{"compound": "RuIrNi2Al4(11-20) surface", "space_group": "R-3m, No. 166", "system": "d_slab = 10.4 Å", "method": "HISS", "remark": "doubtful", "N(E) within ~0.2 eV of E_F [states/eV per atom]": 0.333}
{"compound": "A15 V3Pd", "space_group": "Pm-3n, No. 223", "system": "Ru_{Pd} defect, 1/8 substitution", "method": "DFT-r2SCAN", "substitution energy [eV]": -0.85}
{"compound": "Ir8Rh2Co", "space_group": "C2/m, No. 12", "method": "PBEsol+DMFT", "maximum PM-phase persistent d-shell moment [μ_B]": 0.484, "largest instantaneous d-shell magnetic moment [μ_B]": 1.585, "quasiparticle mass enhancement": 1.165}
{"compound": "Sr2Pt2Al3(100) surface", "space_group": "C2/m, No. 12", "system": "d_slab = 9.7 Å", "method": "DFT-HSE06", "N(E) within ~0.2 eV of E_F [states/eV per atom]": 0.363}
{"compound": "BaCa3Pd", "space_group": "I4mm, No. 107", "system": "Ni_{Pd} defect, 1/5 substitution", "method": "optPBE-vdW", "remark": "doubtful: it includes the strain energy of another functional's geometry", "substitution energy [eV]": 1.19}
{"compound": "MgIn8Bi6", "space_group": "R-3, No. 148", "system": "neutral In_{i} defect, 30-site supercell", "method": "DFT-PBEsol", "N(E) within ~0.4 eV of E_F [states/eV per atom]": 0.446}
{"compound": "CuAl2-type iron digermanide", "system": "Ni_{Fe} defect, 1/8 substitution", "method": "DFT-r2SCAN", "substitution energy [eV]": -0.09}
{"compound": "RhCoAl2", "space_group": "Fm-3m, No. 225", "system": "Ga_{Co} defect, 1/8 substitution", "method": "DFT-r2SCAN", "substitution energy [eV]": 2.12}
{"compound": "calcium pyrotantalate(110) surface", "space_group": "C2/m, No. 12", "system": "d_slab = 10.9 Å", "method": "HSE12+SOC", "calculated E_gap [eV]": 6.11}
{"compound": "GeBi2Te4", "space_group": "R-3m, No. 166", "system": "Si_{Te} defect (3-fold site), 6.25% Si substitution", "method": "rVV10", "remark": "doubtful", "total magnetization of the cell [μ_B]": 0.289, "maximum local spin moment [μ_B]": 0.054}
{"compound": "Cd8S7Se", "space_group": "Pmm2, No. 25", "system": "neutral Vac_{S} defect (site 2 of 5), 32-atom cell, chemical potentials of the pure elements", "method": "PET-OMat-S (machine-learned potential)", "formation energy E_f [eV]": 2.79}
{"compound": "MgTaZnSn", "space_group": "P-1, No. 2", "method": "DFT-r2SCAN", "N(E) within ~0.4 eV of E_F [states/eV per atom]": 0.530, "G_H [GPa]": 54.10, "polycrystalline Young's modulus (Hill) [GPa]": 138.5, "Voigt-Reuss-Hill Poisson ratio ν_VRH": 0.280, "longitudinal acoustic velocity (polycrystalline average) [km s⁻¹]": 4.443, "transverse wave speed c_T in a polycrystalline solid [km s⁻¹]": 2.457}
{"compound": "Pd6NiCu", "space_group": "P4/mmm, No. 123", "system": "neutral Ni_{Cu} defect, 32-site supercell", "method": "DFT-PBEsol", "remark": "doubtful", "total magnetization of the cell [μ_B]": 7.058}
{"compound": "orthorhombic lead zirconate", "system": "Ti_{Zr} defect, 1/8 substitution", "method": "GW (G₀W₀@r²SCAN)", "calculated maximum gap around the Fermi energy [eV]": 3.808, "calculated energy gap between occupied and unoccupied states [eV]": 3.808}
{"compound": "TaRuCo", "space_group": "P6_3/mmc, No. 194", "system": "neutral Vac_{Co} defect, 36-site supercell", "method": "DFT-PBEsol", "N(E) within ~0.4 eV of E_F [states/eV per atom]": 0.722}
{"compound": "Ca2Sn2AsP(110) surface", "space_group": "P4mm, No. 99", "system": "d_slab = 8.9 Å", "method": "BEEF-vdW", "remark": "doubtful: it includes the strain energy of another functional's geometry", "surface formation energy [J/m^2]": 0.45}